Crystal  Space group  Case  Method  Remark  Result
zinc-blende CdTe  F-43m  P on Te's site next to interstitial H, charge 0, atom: Te with 4 Cd at 2.77 to 2.87 Å, 3.9 Å from the defect  PBEsol ΔSCF on r2SCAN geometries  such values missed their lab check, which had only other elements  core-level Te 3d binding-energy shift (relative to the perfect crystal) 0.13 eV
an O vacancy with 2 N in place of 2 O beside it near the interface of orthorhombic HfO2(100) on amorphous SiO2  -  0.7 Å into the orthorhombic HfO2 from interface 1  HSE  one site in one model; the defect moves or rebonds away from this site; includes a wider rearrangement of the stack; this method missed its lab check  transition level above valence band of orthorhombic HfO2 (0/-2) 5.42 eV
alpha-Al2O3  R-3c  Li on Al's site, charge -1, spin 1/2, about C1 symmetry, nucleus: Al with 6 O at 1.83 to 1.97 Å, 1.87 Å from the atom with the most spin  PBEsol on HSE06 geometries  -  quadrupole coupling eQVzz/h of ²⁷Al -2.27 MHz; net spin on the atom (in its Voronoi cell) -0.004 electrons
reaction SiH3CH3* → CH3* + SiH3* on Si-terminated tetragonal MoSi2(112) precovered with 3.6 (Cp) per nm²  -  1.65 nm² surface supercell  rev-vdW-DF2  not checked against measurements; the layer rearranges into a higher form than its reference, and a lower one may exist; the search may have missed a lower arrangement of the layer  reaction energy (each species adsorbed separately) -0.01 eV
monoclinic ZrO2  P21/c  Sc-H pair (Sc(Zr)–H(i)), charge -1, spin 1/2, about C1 symmetry, nucleus: O with 4 Zr at 2.16 to 2.28 Å, 3.98 Å from the atom with the most spin  HSE  this charge is never the stable one  principal ¹⁷O hyperfine value (smallest in size) 1.71 MHz; principal ¹⁷O hyperfine value (middle in size) 2.02 MHz; principal ¹⁷O hyperfine value (largest in size) -6.28 MHz; core-polarization part of the isotropic ¹⁷O hyperfine coupling 1.64 MHz
w-AlN  -  N-N pair (N(i)–N(i)), charge +1, C1 symmetry, local vibrational mode: the 3rd highest of 3, shared by the defect's N and N  r²SCAN  -  share of the mode's kinetic energy (on the other of the defect's two N) 0.46; share of the mode's kinetic energy (on an N 1.40 Å from the defect's N) 0.34; share of the mode's kinetic energy (on one of the defect's two N) 0.16; angle of the motion from the c axis (for the other of the defect's two N) 55 degrees
BN  F-43m  C on B's site next to a vacancy of B, charge +1, spin 3/2, about Cs symmetry, nucleus: B with 4 N at 1.53 to 1.57 Å, 3.08 Å from the atom with the most spin, mean of 2 alike  HSE  the sign means little, as η is near 1  quadrupole coupling eQVzz/h of ¹¹B 0.23 MHz; field-gradient asymmetry η 0.91
interstitial N2 molecule in a-GaZnO with Ga:Zn = 2:1  -  sites beside voids, averaged  DD-PBE0 + transition-state theory with r2SCAN prefactors  a learned potential made the glass; not checked against measurements; a lower hop is often missed; one hop doesn't show how mobile it is  log10 of the lowest-barrier hop's rate per second (charge 0, N2 moves to another place, at 100 °C) -6.9; log10 of the lowest-barrier hop's rate per second (charge 0, N2 moves to another place, at 250 °C) -1.4; log10 of the lowest-barrier hop's rate per second (charge 0, N2 moves to another place, at 400 °C) 1.6
Ir  Fm-3m  kink in the close-packed A ledge with a square microfacet on the (111) surface plane, Ir atom with coordination number 7 (cutoff 3.25 Å) on the unreconstructed (9 7 13) vicinal surface, kink spacing 6.8 Å, terrace width 9.1 Å  GGA-PBEsol  -  outward displacement from the bulk site (normal to the vicinal surface) -0.15 Å; mean change in its bond lengths from the bulk -2.6 %; centre of its occupied d states (relative to the Fermi level) -2.92 eV
an extra F atom in amorphous Ti35Si22N43  -  mean over cells, most stable site half filled in equilibrium with ideal F2 gas  PBEsol on rescaled r2SCAN geometries  not checked against measurements; the glass itself settled at a site, which makes this unsure; a site's energy may be too low, if the glass itself settled; a most stable site has a host atom moved to another place, and a lower one may have been missed; a learned potential made the glass  log10 of the gas pressure in bar (25 °C) -132.4; log10 of the gas pressure in bar (100 °C) -104.0; log10 of the gas pressure in bar (400 °C) -54.0
α-AlF3(01-12) with an added AlF3 monomer  -  ligand transfer F* + TiCl4 → Cl* + TiFCl3, which hands Cl to the added Al atom (originally bonded to 5 F; already with 2 Cl in place of as many F), surface unit cell of 1.92 nm²  ωB97M-V//r2SCAN+rVV10  not checked against measurements  adsorption energy before reaction (negative if bound) -1.63 eV
Si–H bond scission by HF(aq) in the Si(SiH3)3–H cluster model of Si  -  6 additional explicit water molecules, 1 M etchant, associative mechanism  ωB97M-V/C-PCM//B3LYP-D4  this method missed its lab check; the change with temperature is unreliable  log10 of the Eyring rate per bond in s⁻¹ (80 °C, 1 mol/L of etchant) -4.5
H/Si(100)-(2×1) (1 ML, one H per dimer atom)  -  surface Si atom (bonded to 3 Si, and to Ni of the adsorbate; 1.3 Å below the adsorbate-free surface's top heavy atom; one of 2 alike) beside the adsorbed product of the step Si-H* + NiCp2 → Si-Ni(C5H5)* + CpH, areal coverage of 0.85 per square nanometer  PBEsol ΔSCF on r2SCAN+rVV10 geometries  its lab check passed, but had no case like this; the product may have lower forms  core-level Si 2p3/2 binding energy (from the vacuum level of the adsorbate-free surface, calibrated to one measured line) 104.02 eV; core-level Si 2p3/2 binding-energy shift (relative to the substrate's own line) 0.03 eV
cleavage of chlorine from surface-bound Al(CH2CHCH2)Cl2, with Al(CH2CHCH2)Cl and Cl both staying adsorbed, on NiAl(100) terminated by aluminum  -  -  rev-vdW-DF2  -  Al-Cl distance in the transition state (breaking bond) 2.90 Å; magnitude of the transition state's imaginary frequency (rigid slab) 51 cm-1; net Bader charge on the adsorbate in the transition state -2.68 e; zero-point correction to the forward barrier -0.02 eV
C  Fd-3m  Pt on C's site, charge -1, spin 3/2, about Td symmetry, nucleus: Pt with 4 C at 1.88 Å, part of the defect and with the most spin  DD-PBE0 on HSE06 geometries  transition-metal guests' couplings missed their lab check; the orbital term is left out, and may be large  axial ¹⁹⁵Pt hyperfine coupling b (A∥ = a + 2b) 0.00 MHz
interstitial O near the interface of Hf0.5Zr0.5O2/SiO2 on Si(001)  -  4.6 Å into the amorphous Hf0.5Zr0.5O2 from interface 3, the second interface of SiO2 with Hf0.5Zr0.5O2, bonded to 1 Hf + 2 Zr at charge -2, Fermi level at the VBM of Si, against O2 molecules  HISS  one site in one model; not converged with the cell's size; not checked against measurements  formation energy (charge -2) -2.46 eV
the reaction RuCp2* + O* → Ru(cyclo[CCHCHCHCH])(Cp)* + OH* on Ru(10-11)  -  -  harmonic transition-state theory on r2SCAN+rVV10//rev-vdW-DF2  the same calculation in rev-vdW-DF2 missed its lab check on barriers; an adsorbate's ring lies on the surface, and has nearly left its metal  log10 of the backward rate constant in s⁻¹ (300 °C, per site at unit coverages) -18.2
Mo2C  Pbcn  interstitial B diffusion, along [010], the slowest diffusion direction  PBEsol + harmonic transition-state theory on rescaled r2SCAN geometries and vibrations  not checked against measurements; one saddle of the network is mostly a move of host atoms, with an assumed prefactor; most of the impurity would be trapped at vacancies, so a measured diffusivity would be lower  log10 of the diffusivity in m²/s (100 °C) -44.6; log10 of the diffusivity in m²/s (400 °C) -27.2; log10 of the diffusivity in m²/s (800 °C) -19.2; activation energy of diffusion (Arrhenius slope at 400 °C) 2.87 eV; log10 of the diffusion prefactor D0 in m²/s (400 °C) -5.7
amorphous SiO2 carrying 2.1 O-bound trimethylsilyl groups and 2.1 OH on each square nanometer  -  etch step (*O)3Si(OSi(CH3)3) + HF(g) + H2O(g) → (*O)2SiF(OSi(CH3)3) + *OH + H2O(g) (HF breaking the Si-O back bond, with H2O as the proton's relay), surface Si with pre-reaction bonds to O of 1.59, 1.61, 1.65 and 1.65 Å, of which the 1.61 Å one breaks, lateral cell area 1.45 nm²  HSE06-D3(BJ)//r2SCAN+rVV10 with a CCSD(T) cluster correction  r2SCAN+rVV10 missed its lab check on barriers; one patch of a glass that a learned potential made; one site of one small amorphous model; the saddle covers only part of the step  activation barrier (from the adsorbed state) 1.16 eV; transition-state energy (relative to the separated reactants) 0.17 eV; reverse barrier (from the adsorbed products) 0.64 eV
WF6 adsorption on fluorinated bixbyite Y2O3(111), F coverage 9.3 nm⁻²  -  coverage 0.52 × 10¹⁴ cm⁻², molecular state  HSE06-D3//r2SCAN+rVV10  not checked against measurements; one of several forms of this termination  adsorption energy (negative if bound) -2.38 eV
clean C54-TiSi2(001)  -  O atom (bonded to Si and Ti of the surface) of reacted SOCl2 (split into S (on Si and Ti), O (on Si and Ti) and 2 × Cl (on Ti)), areal coverage of 0.64 per square nanometer  PBEsol ΔSCF on r2SCAN+rVV10 geometries  its lab check passed, but had no case like this; the thin slab distorts; the surface is metastable, as it has a lower form; other products may be lower  core-level O 1s binding energy (from the Fermi level, calibrated to one measured line) 529.96 eV
Cl diffusion along the Σ13 (431)[-111] symmetric tilt grain boundary in fcc Cu  -  -  r²SCAN  this method missed its lab check  migration barrier of the pair of substitutional Cl and a vacancy on Cu sites (along [-111]) 1.24 eV; migration barrier of the pair of substitutional Cl and a vacancy on Cu sites (along [2-57]) 1.24 eV; migration barrier of the Cl interstitial or interstitialcy (along [2-57]) 1.62 eV
NiCl2(10-14)  -  ligand transfer Cl* + Sn(acac)2 → acac* + SnCl(acac), which hands acac to a top Ni atom (originally bonded to 5 Cl), surface unit cell of 1.44 nm²  RPBE//r2SCAN+rVV10  not checked against measurements; crowded by its periodic images  adsorption energy before reaction (negative if bound) 0.40 eV
isolated Co adatom on Mo(110) whose top layer contains Mn at a fraction of 1/4  -  -  GGA-PBEsol  not checked against measurements; the added element's arrangement is assumed  barrier for exchange with a surface atom 0.934 eV
GaN(0001) with NH2 on three of every four top Ga atoms and NH3 on the fourth, with adsorbed NO  -  coverage 0.95 × 10¹⁴ cm⁻², molecular state  HSE06-D3//r2SCAN+rVV10  not checked against measurements; the slab has an unscreened polarization field  adsorption energy (negative if bound) -0.13 eV
monoclinic Ga2O3  -  Cl-N pair (Cl(O)–N(O)), charge +1, spin 1/2, on the O site with 3 Ga at a mean 1.91 Å and the O site with 3 Ga at a mean 1.87 Å, about C1 symmetry, nucleus: Cl with 3 Ga at 2.28 to 2.41 Å, part of the defect, 3.15 Å from the atom with the most spin  PBEsol on HSE06 geometries  -  quadrupole coupling eQVzz/h of ³⁵Cl -15.0 MHz; net spin on the atom (in its Voronoi cell) 0.006 electrons
gaseous IrI2  -  name: iridium diiodide  binary-encounter-Bethe (BEB) theory on G0W0 levels//ωB97X-D3(BJ)  not checked against measurements  total electron-impact ionization cross section at 70 eV 17.1 Å²; total electron-impact ionization cross section at 100 eV 15.9 Å²; total electron-impact ionization cross section at 200 eV 11.9 Å²; total electron-impact ionization cross section at 500 eV 6.71 Å²; total electron-impact ionization cross section at 1000 eV 4.00 Å²
Me-amd adsorbed on Co/Si-terminated CoSi2(110)  -  Me-amd: N,N'-dimethylacetamidinate  r2SCAN+rVV10//rev-vdW-DF2  the same calculation in rev-vdW-DF2 missed its lab check  formation energy (against CH4(g), NH3(g) and H2(g)) 3.09 eV
bare Rh(111)  -  band of the Rh-O stretch of O bonded to C and Rh (one mode per cell) at the reacting site after the step CoCp(CO)2 → Co(C5H5)(CO)* + CO*, 1.0 nm² cell  r2SCAN+rVV10  not checked against measurements; the product may have lower forms  infrared intensity (per cell, field normal to the surface) 0.3 km/mol
H/Ge(100)-(2×1) at 1 ML coverage (one H on each dimerized Ge)  -  band of the C-H stretch of CH2 bonded to C and N (the lower in wavenumber of 2 such; one mode per cell) at the reacting site after the step Ge-H* + Hf(NEtMe)4 → Ge-NEtMe* + HfH(NEtMe)3, 1.3 nm² supercell  GGA-PBEsol  not checked against measurements; the product may have lower forms  infrared intensity (per cell, field normal to the surface) 0.3 km/mol
SiHCl3 on the Si-terminated (10-12) surface of TaSi2 precovered with 7.9 Cl/nm²  -  1.53 nm² surface supercell  optB88-vdW//rev-vdW-DF2  the same calculation in rev-vdW-DF2 missed its lab check on clean surfaces; the surface itself rearranges; the layer rearranges into a lower form than its reference; an adsorbed state may be short-lived; may include a further rebuilding of the surface; the clean surface was searched harder than the layer  change in adsorption energy from the clean surface (positive if weaker) 0.10 eV
reaction Al(CH3)3* → Al(CH3)2* + CH3* on Al/Sc-terminated Al3Sc(111) precovered with 2.5 (MeCp) per nm²  -  2.03 nm² surface supercell  harmonic transition-state theory on rev-vdW-DF2  this method missed its lab check on clean surfaces' barriers; the surface itself rearranges; the layer rearranges into a higher form than its reference, and a lower one may exist; may include a further rebuilding of the surface; any barrier to entering the layer is left out  log10 of the reaction probability per collision from the gas (300 °C, if the layer doesn't block it) -5.6